Within PBE+D3(BJ), the (110) surface of In2PAs [I-42d] (8.6 Å film) (remark: doubtful: it includes the strain energy of another functional's geometry) is found to have a specific surface energy of 0.71 J m⁻².

HfMoN2 [P-6m2, hexagonal] was studied in MACE-MPA-0 (machine-learned potential), where its lowest ω_opt(Γ) (< 0 if imaginary) equals 139.4 cm^-1.

Within r2SCAN meta-GGA, a Na3PN2O6(010) slab [Imm2, orthorhombic] (thickness t = 5.2 Å) is found to have a computed lowest direct band-gap energy E_dir of 2.988 eV.

Within r2SCAN meta-GGA, BaCr2As2 [I4/mmm, tetragonal] (remark: not the ground state) is found to have a total magnetic moment per atom of 1.09 μB per atom.

SiGe2N4 [I-42d, tetragonal] was studied in vdW-DF-cx, where its volume equals 11.0 Å^3/atom.

Within RPBE, a CuMgS2(100) slab [C2/m, monoclinic] (thickness t = 10.0 Å) (remark: doubtful: it includes the strain energy of another functional's geometry) is found to have a specific surface energy of 0.35 J m⁻².

Within DFT (PBEsol), a neutral Cu vacancy (4-fold site) in LuBa2Cu3O6 [P4/mmm] (48-atom cell) is found to have a density of electronic states g(E) within roughly 0.4 eV on either side of the Fermi level of 0.419 states/eV per atom.

Mn3Fe2Pt3Ni4 [Pm] was studied in DFT (PBEsol) (remark: not the ground state; doubtful), where its mixing energy relative to Fe5Pt3Ni4 and Mn5Pt3Ni4 in the Pm structure equals 3.667 meV per atom.

a bcc Li(110) slab (thickness t = 12.1 Å) was studied in DFT (PBEsol), where its specific surface energy equals 0.50 J m⁻².

Within DFT (PBEsol), SrPd2Ge2 [I4/mmm, tetragonal] is found to have a volume of 19.4 Å^3/atom.

Within r2SCAN meta-GGA, a (110) film of NaLaO2 (about 8 Å thick) is found to have a VBM depth below vacuum of 3.48 eV.

cubic SrF2 was studied in WC, where its computed lowest direct band-gap energy E_dir equals 7.094 eV.

a WMo(100) slab [Cmmm, orthorhombic] (thickness t = 4.7 Å) was studied in PET-OMat-S (machine-learned potential), where its specific surface energy equals 3.54 J m⁻².

Within SevenNet-0+D3(BJ) (machine-learned potential), HfZrO4 [P21/c, monoclinic] is found to have a formation enthalpy of -3.50 eV per atom.

a CdZnO2(11-20) slab [P3m1, trigonal] (thickness t = 10.1 Å) was studied in DFT (PBEsol), where its electron affinity (EA) equals 5.13 eV.

A substitutional Hf impurity at the Nb site (site 1 of 2) in TaNbSi4 [P2, monoclinic] (on 1 of 6 sublattice sites) was studied in DFT (PBEsol), where its cell length a equals 4.781 Å, its length of lattice vector b equals 8.264 Å, its c-axis length equals 6.583 Å, its average bond length at the dopant site (10 nearest neighbors) equals 2.719 Å and its relative change in volume per atom equals 0.720 %.

Within HSE06@PBE, a wurtzite AlP(11-20) slab [P63mc, hexagonal] (thickness t = 5.8 Å) is found to have a VBM depth below vacuum of 6.25 eV.

MgPbCSe [R3m, rhombohedral] was studied in vdW-DF-C09, where its density of electronic states g(E) within roughly 0.2 eV on either side of the Fermi level equals 0.228 states/eV per atom and its average band velocity magnitude at EF equals 2.647 10⁵ m/s.

Within rVV10, an isolated sheet of GeSb2Se2Te2 [R3m, rhombohedral] (1-layer slab) is found to have a cleavage energy Ecl of 0.57 J m⁻².

Within PET-MAD-S 1.6 (machine-learned potential), a body-centered cubic Au(111) slab (thickness t = 3.7 Å) is found to have a specific surface energy of 1.16 J m⁻². Experiment gives Au (Fm-3m) a mean surface energy of 1.4 J/m² (solid-vapor).

Within SevenNet-l3i5 (machine-learned potential), a substitutional Si impurity at the Ge site in Mg2SnGeO6 [R3, rhombohedral] (on 1 of 4 sublattice sites) is found to have a ΔE_sub of -2.52 eV.

a Ta4InTe4Se4(001) slab [F-43m, cubic] (thickness t = 16.8 Å) was studied in r2SCAN meta-GGA, where its density of electronic states g(E) within roughly 0.2 eV on either side of the Fermi level equals 0.418 states/eV per atom.

a GeSc2Se2Te2(100) slab [Imm2, orthorhombic] (thickness t = 5.6 Å) was studied in DFT (PBE) (remark: doubtful: it includes the strain energy of another functional's geometry), where its specific surface energy equals 0.06 J m⁻².

Within DFT (PBEsol), a substitutional Cd impurity at the Al site (next to 8 Al and 4 Ga) in GaAl [Pm, monoclinic] (on 1 of 16 sublattice sites) is found to have a ΔE_sub of 0.41 eV.

Within PBEsol+D3(BJ), an AgCuS2(010) slab [P21/c, monoclinic] (thickness t = 9.3 Å) is found to have a density of electronic states g(E) within roughly 0.2 eV on either side of the Fermi level of 0.661 states/eV per atom.

Within SevenNet-l3i5 (machine-learned potential), AlBP2 [P-4m2, tetragonal] is found to have a volume of 14.9 Å^3/atom.

Ca4MgPb3Ge4 [P-43m, cubic] was studied in r2SCAN meta-GGA, where its density of electronic states g(E) within roughly 0.4 eV on either side of the Fermi level equals 0.475 states/eV per atom.

A substitutional Al impurity at the Ge site in Ca4GeN4 [P21/c, monoclinic] (on 1 of 4 sublattice sites) was studied in r2SCAN meta-GGA, where its total magnetic moment per cell equals 0.999 μ_B and its maximum site-projected spin moment equals 0.190 μ_B.

YScInN3 [I4mm, tetragonal] was studied in DFT (PBEsol), where its cell length a equals 3.308 Å and its c-axis length equals 14.01 Å.

A substitutional Ga impurity at the Pt site (next to 6 Cu and 6 Pt) in IrPt2Cu3 [P3m1, trigonal] (12.5% Ga doping) was studied in DFT-LDA, where its density of electronic states g(E) within roughly 0.4 eV on either side of the Fermi level equals 0.751 states/eV per atom and its maximum site-projected spin moment equals 0.001 μ_B.

Within PET-OMat-S (machine-learned potential), Zr2VN3 [P-3m1, trigonal] is found to have a lowest ω_opt(Γ) (< 0 if imaginary) of 134.7 cm^-1.

Within DFT (PBE), Ba2SrPbTi4O12 [Cm, monoclinic] is found to have a crystallographic density Dx of 6.061 g/cc, a mean NN distance of 2.042 Å, a cell length a of 16.84 Å, a length of lattice vector b of 5.714 Å, a c-axis length of 5.775 Å and an angle β between the conventional lattice vectors a and c of 110.0 deg.